Calculated properties

monoclinic hafnium(IV) oxide (P2<sub>1</sub>/c), titanium interstitial, charge +3, spin 1/2, about C1 symmetry, nucleus: Hf with 7 O at 2.02 to 2.27 Å and 1 Ti at 2.69 Å, 2.69 Å from the atom with the most spin; hybrid DFT (HSE06) (remark: hardly checked against measurements for such a metal; the isotropic part lacks core polarization); ¹⁷⁷Hf isotropic hyperfine parameter a<sub>iso</sub> -4.80 MHz; ¹⁷⁷Hf anisotropic hyperfine parameter b (A∥ = a + 2b) 2.48 MHz
copper (Fm-3m), kink in a step parallel to the [1-10] direction on the (110) facet, using the kinked (15 17 -3) surface without reconstruction, kink separation 7.6 Å, terraces of width 9.5 Å; DFT (PBEsol) (remark: the same calculation in r2SCAN+rVV10 missed its lab check; not converged with the slab's thickness or the k-mesh); kink formation energy E<sub>k</sub> 168 meV; inverse linear density of thermal kinks estimated at 25 °C with no kink–kink interaction 87 nm; inverse linear density of thermal kinks estimated at 200 °C with no kink–kink interaction 8.0 nm; inverse linear density of thermal kinks estimated at 400 °C with no kink–kink interaction 2.5 nm
ordered Hf<sub>0.5</sub>Zr<sub>0.5</sub>O<sub>2</sub> (Cmmm), nitrogen-on-oxygen substitution, site 4g, first coordination shell of 1 Hf and 2 Zr, d<sub>avg</sub> = 2.10 Å; hybrid DFT (HSE06) (remark: the host's gap may be too narrow; not checked against measurements); acceptor ionization energy (0/-1) 1.86 eV; acceptor level (0/-1) below E<sub>c</sub> 3.46 eV
gas-phase reaction Ru(EtCp)(dmpd) → Ru(dmpd) + EtCp, dmpd: 2,4-dimethylpentadienyl; RPBE//PBE0-D3(BJ) (remark: not checked against measurements); heat of reaction, ΔH, at 298 K 408.0 kJ mol⁻¹
lutetium monosilicide (Cmcm), 0.2 at% Si above stoichiometry; r²SCAN + transition-state theory with r²SCAN vibrations (remark: this method missed its lab check on diffusion in compounds; a lower path may exist); -d ln D/d(1/k<sub>BT</sub>) at 300 °C, D being the net-transport (not tracer) diffusivity of Lu along a 2.13 eV; log₁₀(D<sub>a</sub> / cm² s⁻¹) for net Lu transport at 100 °C (non-tracer) -34.3; log₁₀(D<sub>a</sub> / cm² s⁻¹) for net Lu transport at 300 °C (non-tracer) -24.3; log₁₀(D<sub>a</sub> / cm² s⁻¹) for net Lu transport at 400 °C (non-tracer) -21.5; frequency factor D<sub>0</sub> for net Lu transport along a (not the tracer value) 3e-06 cm²/s; activation volume ΔV* of the net-transport diffusion coefficient of Lu along a (not the tracer coefficient) 1.18 atomic volumes
bond-breaking step CHC* → C2* + H* on oxygen-precovered molybdenum (110), 14.3 O nm⁻², slab cell with a surface area of 1.12 nm²; harmonic transition-state theory on r²SCAN+rVV10//rev-vdW-DF2 (remark: the same calculation in rev-vdW-DF2 missed its lab check on clean surfaces' barriers; the surface itself rearranges; the layer rearranges into a higher form than its reference, and a lower one may exist; the search may have missed a lower arrangement of the layer; no saddle, and the path may rise further); base-10 logarithm of the forward reaction rate constant in s⁻¹ at 200 °C -10.0; base-10 logarithm of the forward reaction rate constant in s⁻¹ at 300 °C -6.0; base-10 logarithm of the forward reaction rate constant in s⁻¹ at 400 °C -3.2
wurtzite GaN with Y on 33.3% of the cation sites, (0001) film at -1% biaxial strain, one quasi-random Ga32Y16N48 cell; DFT-LDA (remark: the same calculation in r2SCAN+rVV10 missed its lab check); in-plane optical dielectric constant (perpendicular to c) 6.45; extraordinary component of the high-frequency dielectric tensor, E ∥ c 6.52
MgF2(110), reaction Mg(acac)* + F* + Hacac(g) → Mg(acac)2* + HF(g) at a top Mg atom (originally bonded to 5 F), 1.58 nm² cell; r²SCAN+rVV10 (remark: not checked against measurements; a state may be metastable); reaction energy for uptake of the ligand 0.22 eV